DFT results

Calculations on B on Si's site next to a vacancy of O in Si2N2O [Cmc21] (charge 0, spin 1/2, about C1 symmetry, nucleus: N with 3 Si at 1.71 to 1.74 Å, 1.74 Å from the atom with the most spin) with HSE06 yield a net p spin on the atom (in its PAW sphere) of 0.040 electrons.
Calculations on V_O defect in the interface region of a-Al2O3 on a-SiO2 (0.9 Å into the amorphous SiO2 from interface 1, total charge 0, reaction: Si-Si + H2 → Si-H + H-Si) with HSE06 + transition-state theory with a kT/h prefactor (remark: one path at one site in one model; not checked against measurements) yield a log10 of the zero-point-corrected forward rate per second (at 125 °C) of -22.0, a log10 of the zero-point-corrected forward rate per second (at 400 °C) of -7.5, a log10 of the zero-point-corrected reverse rate per second (at 125 °C) of -8.9 and a log10 of the zero-point-corrected reverse rate per second (at 400 °C) of 0.2.
With ωB97M-V/SMD//B3LYP-D4, we obtain for Si–N bond cleavage by F⁻ in the silicon nitride cluster model Si(NH2)2F-NHSiH3 in aqueous solution (associative attack at 1 molar etchant, with 3 more water molecules included explicitly) (remark: this method missed its lab check; the change with temperature is unreliable; ωB97M-V's Si-N barriers are far below those from measured etch rates) a Gibbs energy barrier at 80 °C (largest rise from the reactants or any minimum reached first) of 83.4 kJ/mol and a log10 of the Eyring rate per bond in s⁻¹ (80 °C, 1 mol/L of etchant) of 0.5.
With optB88-vdW//rev-vdW-DF2, we obtain for the reaction 7 CuAl2(s) + Al(C2H5)3(g) → 2 Al4C3(s) + 7 CuAl(s) + 15/2 H2(g) (remark: this method missed its lab check, putting depositions too far uphill) an electronic reaction energy of -1.54 eV, a reaction free energy with each gas at 1 bar (200 °C) of -5.85 eV, a reaction free energy with each gas at 1 bar (300 °C) of -6.41 eV and a reaction free energy with each gas at 1 bar (400 °C) of -7.00 eV.
With B3LYP-D4/C-PCM with no outer waters, we obtain for [Ru(OH)(H2O)5]⁺(aq) (octahedral, S = 0) a bond length from Ru to hydroxide of 2.067 Å, a shortest bond length from Ru to water of 2.146 Å and a longest bond length from Ru to water of 2.213 Å.
Calculations on one Na atom on free-standing monolayer 1H-MoTe2 with one Mo vacancy (at the transition state for passing through) with r2SCAN+rVV10 yield a distance from the sheet's mid-plane of 1.91 Å, a Bader charge of Na of 0.79 e, a shortest Na-Te distance of 2.66 Å and a deformation energy of the sheet of 1.67 eV.
Calculations on rutile-type TiO2 with 1 Sb on the Ti sublattice and 1 N on the O sublattice per 8-formula-unit cell (stress-free Imm2 phase, lowest-energy configuration sampled, parent rutile axes ordered a ≤ b) with LDA (remark: not checked against measurements; functionals disagree on how polar it is; undoped rutile TiO2 comes out much too soft; includes local shifts around the defects) yield a mean polar displacement of Ti along a of 0.001 Å, a mean polar displacement of Ti along b of 0.001 Å, a mean polar displacement of Ti along c of 0.000 Å and an ionic polarization from formal charges of 0.3 μC/cm².
Calculations on interstitial C in LuSi [Cmcm] with PBEsol + defect scattering theory (remark: not checked against measurements) yield a residual resistivity in the dilute limit (averaged over directions) of 39.6 μΩ cm per at.%.
With ωB97X-D3(BJ), we obtain for gaseous InCl2(SMe)⁻ (doublet, anion of: dichloro(methanethiolato)indium) a In-Cl distance (center to ligand) of 2.447 Å, a In-S distance of 2.460 Å, a Cl-In-Cl angle of 103 degrees and a Cl-In-S angle of 106 degrees.
With ωB97M-V//ωB97X-D3(BJ), we obtain for gaseous CF3CHFCF3 (name: 1,1,1,2,3,3,3-heptafluoropropane) (remark: probably too low, as the hole spreads too widely) a vertical ionization energy of 13.51 eV.
Calculations on N_i–N_i in 4H-carborundum [P63mc] (4H polytype, charge -1, spin 1/2, about C1 symmetry, nucleus: Si with 4 C at 1.85 to 1.90 Å, 2.52 Å from the atom with the most spin) with PBEsol on HSE06 geometries (remark: this charge is never the stable one; the isotropic part lacks core polarization) yield an isotropic ²⁹Si hyperfine coupling a of -127 MHz and an axial ²⁹Si hyperfine coupling b (A∥ = a + 2b) of -11.2 MHz.
With r2SCAN-D4/SMD//B3LYP-D4, we obtain for the aqueous cleavage of the Si-O bond of Si(OSiH3)(OH)2-OSiH3 (a cluster model of SiO2) by NH2OH (by its O) (3 further explicit waters, etchant at 1 mol/L, associative path) (remark: this method missed its lab check) a Gibbs energy barrier at 25 °C (largest rise from the reactants or any minimum reached first) of 81.6 kJ/mol and a log10 of the Eyring rate per bond in s⁻¹ (25 °C, 1 mol/L of etchant) of -1.5.
With r2SCAN+rVV10, we obtain for single Na atom on unsupported 1H-phase WS2 monolayer with one substitutional O at an upper-face S site (in its adsorbed configuration, reached from the upper face) (remark: this method missed its lab check) a height above the sheet's mid-plane of 3.14 Å.
Calculations on an Al dangling bond (backed by three N) near the interface of Si3N4 on the polar faces of Al0.25Ga0.75N (0.7 Å into the Al0.25Ga0.75N from interface 1, the metal face, (0001), of Al0.25Ga0.75N against Si3N4) with r2SCAN (remark: one site in one model; shallow levels aren't counted) yield a stable charge with the Fermi level at the VBM of Al0.25Ga0.75N of 1 e and a stable charge with the Fermi level at the CBM of Al0.25Ga0.75N of 0.00 e.
With r2SCAN on HSE06 geometries, we obtain for a C_O center in monoclinic zirconium(IV) oxide [P21/c] (charge -1, spin 1/2, on the O site with 4 Zr at a mean 2.21 Å, about C1 symmetry, nucleus: C with 4 Zr at 2.17 to 2.28 Å, part of the defect and with the most spin) (remark: this charge is never the stable one) a net spin on the atom (in its Voronoi cell) of 0.683 electrons.
Calculations on tetragonal (P4mm) BaTiO3(001) sandwiched between short-circuited Pd(001) electrodes (17 cation planes thick, ending in BaO, fcc Pd strained to fit the film, abrupt single-domain model) with r2SCAN+rVV10 (remark: the same calculation in HSE06 missed its lab check) yield an electron barrier (interface that the polarization points away from) of 1.24 eV, an electron barrier (interface that the polarization points toward) of 0.94 eV, a hole barrier (interface that the polarization points away from) of 0.98 eV and a hole barrier (interface that the polarization points toward) of 1.28 eV.
With r2SCAN with HSE06 band edges, we obtain for a Nb_Ga center in gallium mononitride (GaN) (Δμi = 0 for all elements, relative to the elemental phases) (remark: not checked against measurements) a formation energy with Fermi level in mid gap of -0.41 eV and a most stable charge with Fermi level in mid gap of 2 e.
With ωB97M-V//r2SCAN+rVV10, we obtain for the reaction Zn(CH3)2(g) → ZnCH3* + CH3* (dissociative adsorption; ZnCH3 goes to the P atom and CH3 to the In atom) at the two atoms of one dimer (bare In and bare P) on InP (001) (clean, 2x4 mixed-dimer reconstruction) (2.77 nm² surface cell) (remark: not checked against measurements) an adsorption energy before reaction (negative if bound) of -0.59 eV and a reaction energy (from the separated reactants to the product) of -1.19 eV.
Calculations on adsorbed SiH3 on the (111) surface of copper (surface cell area 0.9 nm²) with rev-vdW-DF2 yield a mean formation energy per adsorbate (1.1 per nm², against SiH4(g) and H2(g)) of -0.54 eV, a mean formation energy per adsorbate (2.2 per nm², against SiH4(g) and H2(g)) of -0.55 eV, a mean formation energy per adsorbate (3.3 per nm², against SiH4(g) and H2(g)) of -0.57 eV, a mean formation energy per adsorbate (4.4 per nm², against SiH4(g) and H2(g)) of -0.59 eV, a mean formation energy per adsorbate (5.5 per nm², against SiH4(g) and H2(g)) of -0.55 eV and a mean formation energy per adsorbate (6.7 per nm², against SiH4(g) and H2(g)) of -0.41 eV.
With r2SCAN, we obtain for Sc at the symmetric Σ11 (113)[1-10] tilt GB in face-centered cubic Ir (on Ir sites, solute coverage 2.72 atoms/nm²) a shortest Sc-Ir distance of 2.72 Å, a Bader charge of the Sc solute of 1.64 e and an expansion normal to the boundary, relative to the clean one of 0.06 Å.
Calculations on a Zn atom (bonded to 5 O at 2.06 to 2.14 Å) in In-Zn-O in the amorphous phase (In:Zn at. ratio 1:3) (defect-free, melt-quenched sample 4) with HSE06 on r2SCAN geometries (remark: such values missed their lab check; a learned potential made the glass) yield a quadrupole coupling C_Q of ⁶⁷Zn of 14.6 MHz.
Calculations on Ta(NMe2)5 adsorbed on Mo(110), with half a layer of O in threefold hollows (2×1) (coverage 0.89 per nm², reacted: split into TaC8H24N4 (on Mo and O) and C2H6N (on Mo), 1 Ta-N bond opened) with rev-vdW-DF2 (remark: not checked against measurements; other products may be lower) yield a reactive adsorption energy from the gas (negative if exothermic) of -1.86 eV.
Calculations on perovskite-phase SrTiO3 with Ba occupying 3 of the Sr sites in 4 formula units (lowest arrangement found, (001) film clamped to the lattice of SrMoO3, space group Pm, pseudocubic axes a ≤ b) with PBEsol (remark: the same calculation in PBEsol on the r2SCAN+rVV10 structure missed its lab check; for one orientation of the dopants) yield an optical permittivity along a of 6.14, an optical permittivity along b of 6.14 and an optical permittivity along c of 5.92.
Calculations on an O vacancy with one extra N atom near the interface between (001)-oriented bixbyite In2O3 and an amorphous Al2O3 overlayer (5.2 angstroms inside the Al2O3 (amorphous) from interface 1) with r2SCAN (remark: one site in one model; one charge is only metastable; includes a wider rearrangement of the stack; the same calculation in HSE06 missed its lab check) yield a transition level above valence band of bixbyite In2O3 (+2/+1) of 2.32 eV and a transition level above valence band of bixbyite In2O3 (+2/-1) of 1.68 eV.
Calculations on the aqueous equilibrium C3H12N2²⁺ ⇌ C3H11N2⁺ + H⁺ (ligand, in any protonation state: 1,3-diaminopropane) with LC-ωPBE-D3(BJ)/SMD//B3LYP-D4 with no outer waters and a literature proton hydration energy (remark: the same calculation in ωB97M-V/SMD missed its lab check; the method's mean absolute error on like measurements is 3.8 log units) yield a pKa at 25 °C of 8.3.
Calculations on SiHOC(CF3)(CHC(CF3)(O))* → hfac* + SiH* on Rh(111) (hfac: hexafluoroacetylacetonate) with optB88-vdW//rev-vdW-DF2 (remark: not checked against measurements) yield a reaction energy (each species adsorbed separately) of 0.29 eV.
With rev-vdW-DF2//r2SCAN+rVV10, we obtain for the reaction Hf(NMe2)4 → C8H23HfN4* + H* (by C-H scission, on the surface's metal atoms; Hf(NMe2)4 = tetrakis(dimethylamido)hafnium) at a full inhibitor layer of aniline (bound by aniline → C6H6N* + ½ H2; 4.5 per nm²) on clean TiN(100) surface (1.78 nm² supercell) (remark: not checked against measurements; from a constrained structure, not a true saddle; its electronic state is in doubt) an activation barrier (from the adsorbed state) of 3.59 eV.
With HISS, we obtain for Sc on In's site in bixbyite In2O3 [Ia-3] (on the In site with 6 O neighbours at a mean 2.19 Å, net spin 1 μB at charge +1 and 0 μB at charge 0) (remark: the host also self-traps holes; such values missed their lab check) a vertical photoionization energy (hole release from charge +1) of 2.06 eV.
Calculations on indiffusion of atomic oxygen at the aluminum/nickel-terminated NiAl(110) surface (O at 1.4 at./nm², from its strongest binding site on the surface to its strongest within 2.15 Å below it) with rev-vdW-DF2 (remark: not checked against measurements; the saddle leads back to the surface on both sides, so it isn't this hop's and may be wrong) yield a rate prefactor (300 °C) of 6.5e+12 s⁻¹.
With PBEsol on r2SCAN geometries, we obtain for 1/2[1-10](111) slip in indium monoantimonide (InSb) [F-43m] (glide set) (remark: not checked against measurements) a unstable stacking fault energy (relaxed only along the normal) of 2128 mJ/m².
With r2SCAN on r2SCAN+rVV10 geometries, we obtain for the reaction Al-O + H2O → Al-OH + H-O of one molecule with one Al-O bond in a-Al3O3N (one representative scissile bond of 1.84 Å making angles of 112° and 141° at O, first shells: 3 O and 1 N around the attacked Al, 3 Al around the leaving O) (remark: the same calculation in r2SCAN+rVV10 missed its lab check on reaction energies; a learned potential made the glass; other bonds change too; the search is unsure in glasses with a metal; the molecule falls apart with no barrier) a reaction energy (from the free gas and the empty glass, negative if favourable) of 0.92 eV.
With ωB97M-V//ωB97X-D3(BJ), we obtain for the gas-phase dissociative electron attachment e⁻ + Hf(NH2)(NMe2)2 → Hf(NH2)(NMe2) + NMe2⁻ (remark: not checked against measurements) a thermochemical threshold energy at 0 K of 3.22 eV.